triclinic C26H22N4O10Zn2 (P-1, triclinic)
functional: r2SCAN+rVV10 shifted to the HSE06 gap
n (λ = 589 nm, E at 39° to b): 1.61
refractive index (589 nm, 32° from c): 1.85
n(589 nm) at 56° from the a axis: 1.91

Rb4CuCo2O7 (P-1)
functional: r2SCAN+U
number of 2p electrons per oxygen atom in filled states: 5.1
mean energy of the filled oxygen 2p states measured from the valence band edge: -2.16 eV

triclinic C16H15N3S2 (P-1, triclinic)
functional: r2SCAN+rVV10
mean C Bader volume: 10.5 Å³
mean H Bader volume: 6.4 Å³
mean N Bader volume: 14.2 Å³
mean S Bader volume: 26.9 Å³

pyrite-type ZnSe2 (Pa-3)
functional: r²SCAN
B/G ratio: 2.19
v_l: 4.25 km/s
transverse sound velocity: 2.26 km/s
average acoustic velocity: 2.53 km/s
T_Debye: 273 K
glass limit of κ_lat: 0.64 W/m-K

cubic BaInSn4 (F-43m, cubic)
functional: r²SCAN
DOS at the Fermi level (SOC included): 0.46 per eV per atom

orthorhombic LiMnGeO4 (Imma, orthorhombic)
functional: r2SCAN+U
mean Bader effective charge Q_B of Li: 0.90 e
mean Bader effective charge Q_B of Mn: 1.81 e
mean Bader effective charge Q_B of Ge: 2.49 e
mean Bader effective charge Q_B of O: -1.30 e

orthorhombic Sm2USe5 (Pnma, orthorhombic)
functional: r2SCAN+rVV10
hole eff. mass (b direction): 0.68 mₑ
hole effective mass along [001]: 4.7 mₑ

MgBr6 (P-1)
functional: r2SCAN+rVV10
hole effective mass along a direction 13° from [1−10]: 2.2 mₑ
hole effective mass along a direction 23° from [101]: 4.5 mₑ
hole effective mass along a direction 28° from [11−1]: 7.4 mₑ

orthorhombic Rb2MoBr5Cl (Fmm2, orthorhombic)
functional: r2SCAN+U+rVV10
E_form: -1.39 eV atom⁻¹

monoclinic NiPdAlF6 (C2/c, monoclinic)
functional: r2SCAN+U
NN Al–F separation: 1.79 angstrom
NN Ni–F separation: 1.98 angstrom
NN Pd–F separation: 2.28 angstrom

orthorhombic NiPt (Cmcm, orthorhombic)
functional: r²SCAN
N(E_F): 0.99 per eV per atom

C15H11NOS2 (P-1)
functional: r2SCAN+rVV10
elastic shear modulus: 4.5 GPa
modulus of elasticity in tension: 12.0 GPa
Poisson ratio: 0.32
crystal density: 1.51 g/cm^3
bulk modulus −V(∂P/∂V): 10.6 GPa
universal anisotropic index: 4.6

monoclinic LiMn2F7 (C2/c, monoclinic)
functional: r2SCAN+U
E_form: -2.86 eV atom⁻¹

monoclinic C8H7NO6 (P2_1/m, monoclinic)
functional: r2SCAN+rVV10
band gap pressure coefficient: 39.7 meV/GPa
calculated change in band gap per unit volumetric strain: -0.75 eV
calculated a_V (lowest direct gap): -0.90 eV
bulk modulus −V(∂P/∂V): 19.0 GPa

trigonal SrCrReO6 (P312, trigonal)
functional: r2SCAN+U
basal-plane hole effective mass: 4.5 mₑ
hole effective mass along [001]: 30 mₑ

tetragonal SrAg2F11 (I4/mcm, tetragonal)
functional: r²SCAN
B/G ratio: 2.35
v_l: 4.27 km/s
transverse sound velocity: 2.22 km/s
average acoustic velocity: 2.49 km/s
T_Debye: 297 K
glass limit of κ_lat: 0.78 W/m-K

C14H14O3P2S (P-1)
functional: r2SCAN+rVV10
hull distance: 138 meV per atom
cohesive energy per atom: 4.97 eV atom⁻¹
crystal density: 1.55 g/cm^3

orthorhombic SrCaMgSbAs (Cmc2_1, orthorhombic)
functional: r2SCAN+rVV10 shifted to the HSE06 gap
calculated offset of the absorption onset above the band gap: 0.14 eV
photon energy at which the direct absorption coefficient reaches 10 μm⁻¹: 2.47 eV
direct optical absorption coefficient α at λ = 589 nm: 6.2 per μm
photovoltaic efficiency limit of a 0.5 μm film from direct optical transitions: 25.3 %

tetragonal VRhIr6 (P4/mmm, tetragonal)
functional: r²SCAN
V 3d partial density of states at the Fermi level per eV per V atom: 0.70
Rh 4d partial density of states at the Fermi level per eV per Rh atom: 1.33
Ir 5d partial density of states at the Fermi level per eV per Ir atom: 0.74

rhombohedral Ce8CN3Cl4 (R-3m, rhombohedral)
functional: r²SCAN
E_form: -1.68 eV atom⁻¹

tetragonal WFe5Al4 (P4/mmm, tetragonal)
functional: r²SCAN
plasma frequency ω_p: 3.10 eV
root-mean-square Fermi velocity: 3.05 ×10⁵ m/s
bulk resistivity × electron mean free path: 16.8 ×10⁻¹⁶ Ω m²
minimum unscreened plasma frequency: 1.42 eV
maximum Drude plasma frequency: 3.66 eV
ρλ product along the best axis: 12.3 ×10⁻¹⁶ Ω m²

orthorhombic TbMgNi (Cmcm, orthorhombic)
functional: r²SCAN
imaginary part of the dielectric constant due to interband transitions at 0.5 eV: 50
imaginary part of the dielectric constant due to interband transitions at 0.75 eV: 32
imaginary part of the dielectric constant due to interband transitions at 1 eV: 33
imaginary part of the dielectric constant due to interband transitions at 1.25 eV: 35
imaginary part of the dielectric constant due to interband transitions at 1.5 eV: 32
imaginary part of the dielectric constant due to interband transitions at 2 eV: 20

tetragonal barium monogermanide (I4_1/amd, tetragonal)
functional: r²SCAN
L* (CIELAB colour): 70
a* value: 6
colour coordinate b*: -7
C*: 9

hexagonal LaIr3B2 (P6/mmm, hexagonal)
functional: r²SCAN
mean Bader effective charge Q_B of La: 1.56 e
mean Bader effective charge Q_B of Ir: -0.53 e
mean Bader effective charge Q_B of B: 0.01 e

Ra2OsH6 (Fm-3m)
functional: r²SCAN
E_form: -0.57 eV atom⁻¹

hexagonal MgGa9Al2 (P6/mmm, hexagonal)
functional: r²SCAN
ratio of absorption cross-section to particle volume for a small sphere suspended in water at wavelengths of 400 to 700 nm: 2.1 μm²/μm³
ratio of absorption cross-section to particle volume for a small sphere suspended in water at wavelengths of 700 to 1350 nm: 0.49 μm²/μm³

YTiIr2 (Fm-3m)
functional: r²SCAN
magnetic moment: 0.15 μB/atom

monoclinic Mg3Ag2Ga4 (C2/m, monoclinic)
functional: r²SCAN
mean Mg Bader volume: 6.8 Å³
mean Ag Bader volume: 27.0 Å³
mean Ga Bader volume: 22.9 Å³

orthorhombic BaPtBi2 (Cmmm, orthorhombic)
functional: r2SCAN+rVV10
unscreened Drude plasma energy: 2.73 eV
smallest principal Drude plasma energy ħω_p: 2.35 eV
lowest-energy plasmon: 10.38 eV
solar absorptivity of the opaque material: 49 %
fraction of daylight transmitted by a 10-nm-thick film: 30 %
width of the hyperbolic region: 0.00 eV

LaZr2Sn (Cmcm)
functional: r²SCAN
elastic shear modulus: 35.1 GPa
modulus of elasticity in tension: 89.6 GPa
Poisson ratio: 0.28
crystal density: 6.53 g/cm^3
bulk modulus −V(∂P/∂V): 66.6 GPa
universal anisotropic index: 0.75

rhombohedral SrPdPtSn (R3m, rhombohedral)
functional: r²SCAN
N(E_F): 0.46 per eV per atom

Cu2Cd(SeO3)2Cl2 (C2/c)
functional: r2SCAN+U
number of 3p electrons per chlorine atom in filled states: 5.7
mean energy of the filled chlorine 3p states measured from the valence band edge: -1.79 eV
number of 2p electrons per oxygen atom in filled states: 5.0
mean energy of the filled oxygen 2p states measured from the valence band edge: -3.01 eV